Crystal	System	Functional	Remark	Result
a-InGaO (In:Ga = 1:2)	O atom (neighbours Ga at 1.88 Å (which has 5 O), Ga at 2.02 Å (6 O), In at 2.17 Å (6 O), In at 2.33 Å (6 O); 2.68 Å from the defect) at an O vacancy (charge +2; the missing O was bonded to 1 In and 2 Ga; nearest metals Ga at 2.1 Å, In at 2.1 Å, Ga at 2.2 Å, Ga at 2.6 Å and Ga at 3.4 Å), broadening of 1 eV, energy axis shifted so the ZnO peak matches experiment	r²SCAN with half a core hole	such values missed their lab check; a learned potential made the glass; includes a lasting rearrangement of the glass	onset of the O K-edge absorption (where the cross-section reaches 0.25 Mb) 532.13 eV; centroid of the O K-edge absorption (over 528 to 548 eV) 539.04 eV; peak energy of the O K-edge absorption (1st of 4 peaks) 535.2 eV; peak energy of the O K-edge absorption (2nd of 4 peaks) 539.3 eV; peak energy of the O K-edge absorption (3rd of 4 peaks) 541.6 eV; peak energy of the O K-edge absorption (4th of 4 peaks) 546.5 eV
Si (silicon)	Ag_Si defect, charge +1, spin 1, about Cs symmetry, nucleus: Si with 4 Si at 2.34 to 2.38 Å, 6.09 Å from the atom with the most spin	r²SCAN on HSE06 geometries	the ground state is unsure	net spin on the atom (in its Voronoi cell) 0.018 electrons
Si-rich a-SiN:H with 13 at.% H (Si52N56H16 model)	reaction Si-N + HCl → Si-Cl + H-N of one molecule with one Si-N bond, one representative scissile bond of 1.75 Å making angles of 108° and 133° at N, first shells: 1 H and 3 N around the attacked Si, 3 Si around the leaving N	r²SCAN+rVV10	the glass is a bond-switching model; the highest of 2 saddles	zero-point correction to the transition-state energy (relative to the free gas and the empty glass) 0.00 eV
regular Hf-O bond in the interfacial region of orthorhombic Hf0.5Zr0.5O2(100) on amorphous SiO2	0.2 Å into the orthorhombic Hf0.5Zr0.5O2 from interface 1, total charge 0, reaction: among the atoms of Hf-O + HF, a step that breaks Zr-O, Hf-O, Hf-O, Hf-O, Si-O and F-H and forms Zr-O, Hf-O, Hf-O, Si-F and O-H	HISS + transition-state theory with a kT/h prefactor	one path at one site in one model; a more direct path may be much lower; an end point may not be fully relaxed; the path dips below its end; not checked against measurements	log10 of the zero-point-corrected reverse rate per second (at 125 °C) -5.7; log10 of the zero-point-corrected reverse rate per second (at 400 °C) 2.2